third transition state in the aqueous cleavage of the Si-Si bond of SiF3-SiH3 (a cluster model of silicon) by OH⁻, 3 further explicit waters, etchant at 1 mol/L, associative path; at this point: Si-Si breaks / B3LYP-D4/C-PCM / Si-Si bond distance (bond to the leaving group) 3.306 Å / modulus of the imaginary frequency ωi 133 1/cm
dissociation of adsorbed Al(CH₃)₃ into adsorbed Al(CH₃)₂ and CH₃ on mixed Al/Co-terminated CoAl(110) precovered with 14.3 aluminum atoms per nm², 0.91 nm² surface supercell / rev-vdW-DF2 (remark: this method missed its lab check on clean surfaces' barriers; an adsorbed state may be short-lived; it may split as it lands; no saddle, as the path falls straight to the products; DFT didn't follow the whole path; the top lies below the separated reactants or products) / barrier along the proposed path, relative to the adsorbed reactant -0.06 eV
tetragonal BePd₂ (I4/mmm), cell and coordinates from the r²SCAN meta-GGA / r2SCAN + Boltzmann transport with a constant mean free path (remark: not checked against measurements) / orbital contribution to the transverse MR ratio (3-axis avg., B·λ = 100 T·nm) 0.35 % / orbital contribution to the transverse MR ratio (3-axis avg., B·λ = 1000 T·nm) 14 % / orbital Δρ∥/ρ0 averaged over three axes at Bℓ = 100 T·nm 0.12 % / orbital Δρ∥/ρ0 averaged over three axes at Bℓ = 1000 T·nm 3.8 %
α-cristobalite SiO₂(101) with 4.9 single Si-OH groups per nm², etch step (*O)2SiF2 + HF(g) → (*O)SiF3 + *OH (HF breaking the Si-O back bond, with a neighbouring group of the surface as the proton's relay; once the site has reacted with 1 HF), surface unit cell of 1.63 nm² / r2SCAN+rVV10 / zero-point correction to the activation barrier from the adsorbed state -0.02 eV / zero-point vibrational energy correction to the TS energy, with separated reactants as the zero of energy 0.09 eV / zero-point energy correction to the pre-reaction adsorption energy 0.1 eV / ZPE(product) − ZPE(separated reactants) 0.11 eV